PBEsol+DMFT gives substitutional indium on the copper site (site 2 of 3) in γ-CuMoO4 (1 in 6) a largest lasting moment of a d shell in the paramagnet of 0.949 μB and a largest instantaneous moment of a d shell of 1.559 μB.
r2SCAN meta-GGA gives tetragonal WFe2Pt3 [P4/mmm, no. 123] a net magnetic moment of 1.2 μB/atom.
r²SCAN+SOC predicts that cubic PtCu [Pm-3m, no. 221] has a calculated band gap of 0.0 eV.
HISS gives the (11-20) surface plane of rhombohedral MgHg3SeTe3 [R3m, no. 160] (4.5 Å film) a calculated band gap of 2.5 eV.
HSE06 hybrid DFT predicts that the (110) surface plane of tetragonal Cs4TlCl5 [I4, no. 79] (15.1 Å film) has an electron affinity of 0.7 eV.
r2SCAN meta-GGA gives substitutional carbon on the nitrogen site (next to 3 Ta and 3 Ti) in trigonal Ti3TaAl2N2 [P3m1, no. 156] (1 in 8) a lattice constant a of 2.991 Å, a lattice constant c of 13.76 Å, a mean distance from the doped site to its 6 nearest neighbours of 2.124 Å and a change in volume per atom of 0.609 %.
r²SCAN+SOC predicts that trigonal SnPd15Te16 [P-3m1, no. 164] has a density of states within about 0.4 eV of the Fermi level of 0.522 states/eV per atom.
SevenNet-0 (machine-learned potential) gives the (001) surface of Ag8Cu [C2/m] (10.7 Å film) a surface energy of 0.9 J/m2.